At the optB88-vdW level, a neutral Ta monovacancy (V<sub>Ta</sub>) in Ta<sub>2</sub>WGe<sub>3</sub>Si<sub>3</sub> [C2] (relative to the pure elements, supercell of 27 atoms) (remark: doubtful: it includes the strain energy of another functional's geometry) shows an E<sub>form</sub> of 1.80 eV.
At the PBEsol level, a neutral Sn-on-Ir antisite defect (Sn<sub>Ir</sub>) in Sc<sub>3</sub>Ir<sub>2</sub>NiSn<sub>3</sub> [P31m] (relative to the pure elements, supercell of 27 atoms) (remark: doubtful) shows an E<sub>form</sub> of 1.71 eV.
At the r2SCAN+rVV10 level, neutral O at an interstitial site (O<sub>i</sub>) in Ni<sub>6</sub>ZnAl<sub>8</sub> [R-3] (relative to the pure elements, supercell of 60 atoms) shows an E<sub>form</sub> of -1.99 eV.
At the r2SCAN+SOC level, a neutral Ti monovacancy (V<sub>Ti</sub>) (8-fold site) in Ti<sub>7</sub>Nb<sub>3</sub>Ga<sub>3</sub>Sb<sub>3</sub> [P-62m] (relative to the pure elements, supercell of 32 atoms) (remark: doubtful: it includes the strain energy of another functional's geometry) shows an E<sub>form</sub> of 1.75 eV.
At the r2SCAN level, a neutral Co-on-Ni antisite defect (Co<sub>Ni</sub>) (site 1 of 2) in CoNi<sub>2</sub>CuAl<sub>4</sub> [P4mm] (relative to the pure elements, supercell of 32 atoms) shows an E<sub>form</sub> of 0.27 eV.
According to r2SCAN, a neutral O monovacancy (V<sub>O</sub>) (next to 1 Ca, 1 In and 1 Os) in double perovskite Ca<sub>2</sub>OsInO<sub>6</sub> (relative to the pure elements, supercell of 40 atoms) (remark: not the ground state) has an E<sub>form</sub> of 4.68 eV.
According to MACE-MPA-0 (machine-learned potential), a neutral Cd monovacancy (V<sub>Cd</sub>) (site 1 of 2) in CdHg<sub>2</sub>Te<sub>3</sub> [P3m1] (relative to the pure elements, supercell of 36 atoms) has an E<sub>form</sub> of 1.56 eV.
According to GAM, a neutral native La interstitial (La<sub>i</sub>) in La<sub>2</sub>YNi [Pnma] (relative to the pure elements, supercell of 32 atoms) (remark: doubtful: it includes the strain energy of another functional's geometry) has an E<sub>form</sub> of 3.36 eV.